Simulation summary

Calculations on the tin–hydrogen complex (Sn(Ga)–H(i)) in wurtzite gallium mononitride (No. 186) (spin-polarized, total moment 1 μB at charge state +1 and 0 μB at charge state 0, not the lowest-energy structure but a metastable one at charge state 0) with HSE06 + one-dimensional multiphonon theory (remark: one charge is never the lowest (negative U); such values missed their lab check badly, and real capture can be far faster) yield a direct multiphonon capture cross-section at 300 K (hole capture at charge 0) of 7.7e-21 cm², a direct multiphonon capture cross-section at 150 K (hole capture at charge 0) of 1.7e-21 cm², a direct multiphonon capture cross-section at 450 K (hole capture at charge 0) of 4.4e-20 cm², a direct multiphonon capture coefficient at 300 K (hole capture at charge 0) of 7.7e-14 cm³/s and an activation energy of the capture cross-section near 300 K (hole capture at charge 0) of 0.09 eV.
With HSE06, we obtain for substitutional tin on the selenium site (Sn(Se)) in rock salt lead monoselenide (No. 225) (remark: a further charge may be stable; a lower state may be missing; this method missed its lab check) a lowest stable charge of -2 e.
Calculations on the reaction O-H* + Zr(NEtMe)4 → O-Zr(NEtMe)3* + HNEtMe (first ligand exchange) on hydroxylated hexagonal La2O3(0001) surface with 10.0 OH/nm² (1.20 nm² surface cell) with HSE06-D3(BJ)//r2SCAN+rVV10 (remark: not checked against measurements) yield an adsorption energy before reaction (negative if bound) of -2.20 eV, a reaction energy (from the separated reactants to the separated products) of -2.66 eV, a reaction energy (from the separated reactants to the separated products, at the best site found) of -2.83 eV and a reaction energy (from the separated reactants to the adsorbed products, before desorption) of -2.45 eV.
With HSE06-D3(BJ)//r2SCAN+rVV10, we obtain for the etch step F2(g) → F (on a further Si) + F (on the site's neighbour Si and the site's own Si), with the surface's Si-Si (the named bond) parted (the first reaction of F2 near the Si-Si back bond of (*Si)2(*SiF)SiF; biaxially strained by -2%) on Si(100)(2×1) with two F atoms per dimer (one on each Si) (1.14 nm² surface cell) (remark: not checked against measurements; its electronic state is in doubt) an adsorption energy before reaction (negative if bound) of 0.00 eV.